{"compound": "N_O defect in amorphous InGaZnO₄", "system": "avg. of 3 sites, 3 In + 1 Ga around the substituted O position", "method": "HSE06", "remark": "a learned potential made the glass; not checked against measurements, and a related check on crystals missed; the RPA puts such levels lower in energy", "trap depth E_c − E_t (-/+) [eV]": 1.01}